NH2/NH-terminated β-Si3N4(0001) with 6.0 NH2 nm⁻² and 6.0 NH nm⁻², Br atom (no bond to the surface; accepting 4 H bonds from N) of reacted HBr (split into Br (with no bond to the surface) and H (on N)), coverage 0.67 per nm²
functional: r2SCAN on r2SCAN+rVV10 geometries
remark: other products may be lower
ground-state QTAIM charge of Br: -0.78 e
net Bader charge of the core-ionized bromine atom, core-hole charge included: 0.05 e
Bader electron gain ΔN of the adsorbate in response to core ionization (overestimates the transferred charge): 0.17

gaseous RuO3⁺, doublet, cation of: ruthenium trioxide
functional: ωB97X-D3(BJ)
Ru Hirshfeld charge: 1.24 e
charge on each oxygen atom by Hirshfeld partitioning: -0.08 e
Hirshfeld spin density on Ru: 0.61
Hirshfeld spin population on each O atom: 0.13

amorphous 1:3:2 indium-gallium-zinc oxide, O atom (bonded to 1 Ga and 3 Zn; 3.47 Å from the defect) at interstitial H (charge +1; as a hydroxyl; nearest metals Ga at 2.4 Å, Zn at 2.5 Å, Zn at 2.8 Å, Zn at 2.9 Å and Zn at 2.9 Å)
functional: r2SCAN meta-GGA
remark: such values missed their lab check; a learned potential made the glass
¹⁷O NMR quadrupolar coupling parameter C_Q: -2.60 MHz
electric field gradient asymmetry parameter: 0.84

cyclo[CCCH2CHCHCCH2CH]* → cyclo[CCCH2CHCHCCHCH]* + H* on Rh(111)
functional: RPBE//rev-vdW-DF2
forward barrier Ea,fwd, referenced to the adsorbed reactant: 0.64 eV

Si–N bond cleavage by HF together with H3O⁺ in the silicon nitride cluster model Si(NH2)3-NHSi(OH)3 in aqueous solution, 3 further explicit waters, etchant at 1 mol/L, its parts already together, associative path
functional: LC-ωPBE-D3(BJ)/SMD//B3LYP-D4
remark: this method missed its lab check; in ωB97M-V/SMD it lies below a neighboring minimum, so is no barrier from that side
G(TS3, H transfer) − G(isolated reactants) at 25 °C: -82.8 kJ mol⁻¹
G(TS4) − G(separated reactants) for H transfer at 25 °C: -102.2 kJ mol⁻¹
Gibbs energy of the seventh transition state relative to the separated reactants (H transfer, 25 °C): -142.7 kJ/mol

intermediate in the aqueous cleavage of the Ge-N bond of Ge(OH)3-NH2 (a cluster model of the oxidised surface of a nitride of Ge) by HCl, 3 further explicit waters, etchant at 1 mol/L, its parts already together, associative path; at this point: adduct
functional: B3LYP-D4/C-PCM
r(Ge–N_leaving): 2.005 angstrom
Ge–Cl distance to the incoming group: 2.382 angstrom
bond angle between the newly attached and departing groups: 180 °

amorphous In-Ga-Zn oxide (In:Ga:Zn = 3:1:1), Zn atom (bonded to 4 O at 1.93 to 2.06 Å), defect-free, quenched sample 2
functional: HSE06 on r2SCAN geometries
remark: such values missed their lab check; a learned potential made the glass
C_Q (e²qQ/h) of ⁶⁷Zn: 22.3 MHz

L12 Pt3Sn [Pm-3m], r2SCAN structure
functional: DFT (PBEsol)
remark: the lattice has imaginary phonons at 295 K in one or more functionals
ρ₀λ product (constant mean free path approximation): 31.6 ×10⁻¹⁶ Ω m²